Simulation summary

Sc₅CoRu₄ (P4/mmm, #123), 99Ru Mössbauer spectroscopy by r2SCAN meta-GGA => average isomer shift relative to Ru metal -0.11 mm/s
C₄H₁₂AuN (P4/nmm, #129) by r2SCAN+rVV10 => effective mass of conduction electrons within the a–b plane 1.2 m_0, c-axis electron effective mass 1.2 m_0
Y5NiZn4 (P4/mmm) by r2SCAN meta-GGA => Y 4d partial density of states at the Fermi level per eV per Y atom 1.12, Ni 3d partial density of states at the Fermi level per eV per Ni atom 0.36, Zn 3d partial density of states at the Fermi level per eV per Zn atom 0.021
Fe2B2O5 (P1) by r2SCAN+U => electron effective mass 3.20 m_0
CuClF (Pmmn, #59) by r2SCAN+rVV10 shifted to the HSE06 gap => RI at 589 nm (along a) 2.18, refractive index for 589 nm light polarised parallel to the b-axis 1.62, c-axis refractive index at 589 nm 1.88
AlRuF₆ (R3̄, #148) by r2SCAN meta-GGA => magnitude of CQ(Ru) 226 MHz, highest-frequency Ru NQR line 67.7 MHz, principal EFG component Vzz at the F site 14.4 ×10²¹ V/m², quadrupole asymmetry parameter for fluorine 0.15
VCoNiZn (F4̄3m, #216) by r2SCAN meta-GGA => unscreened plasma energy of the conduction electrons 2.57 eV, lowest bulk plasmon energy 15.79 eV, percentage of solar radiation absorbed by an opaque slab 42 %, visible light transmittance of a 10 nm film 13 %, mean imaginary dielectric constant ε₂ due to interband transitions at wavelengths of 800 to 2500 nm 27
Zr₆WGa₂ (P6̄2m, #189) by r2SCAN meta-GGA => principal EFG component Vzz at the W site 6.88 ×10²¹ V/m², quadrupole asymmetry parameter for tungsten 0.00, principal EFG component Vzz at the Ga site 4.29 ×10²¹ V/m², quadrupole asymmetry parameter for gallium 0.00, magnitude of CQ(Ga) 17.8 MHz, highest-frequency Ga NQR line 8.88 MHz
Ba₂SbAt (R3̄m, #166) by r2SCAN+rVV10 => effective mass of conduction electrons within the a–b plane 0.41 m_0, c-axis electron effective mass 0.42 m_0
CaGd2O4 (Cmcm) by r2SCAN meta-GGA => formation energy -3.5 eV/atom
Rh₃As₂ (P4̄m2, #115) by r2SCAN meta-GGA => unscreened plasma energy of the conduction electrons 3.68 eV, smallest principal Drude plasma energy ħω_p 3.55 eV, lowest bulk plasmon energy 20.35 eV, percentage of solar radiation absorbed by an opaque slab 46 %, visible light transmittance of a 10 nm film 17 %, bandwidth of hyperbolic dispersion 0.00 eV
ScIr₂Si₄ (Pnma, #62) by r2SCAN meta-GGA => Sc 3d partial density of states at the Fermi level per eV per Sc atom 0.33, Ir 5d partial density of states at the Fermi level per eV per Ir atom 0.14, Si 3p partial density of states at the Fermi level per eV per Si atom 0.14
Sr₂PN₃ (Cmcm, #63) by r2SCAN with spin–orbit coupling => SOC-corrected r2SCAN band gap 2.07 eV
BaPd₄As₃ (P4/mmm, #123) by r2SCAN meta-GGA => formation energy -0.6 eV/atom
ordered Mg₀.₅Zn₀.₅Se (P3m1, #156) by r2SCAN meta-GGA => formation energy -1.1 eV/atom
Li₃PaPu₂Te₆ (C2/m, #12) by r2SCAN+rVV10 => formation energy -1.2 eV/atom